Simulation summary

Calculations on PtCuO4 (I41md, No. 109) with r2SCAN (remark: doubtful) yield a formation energy from the elements of -0.50 eV/atom.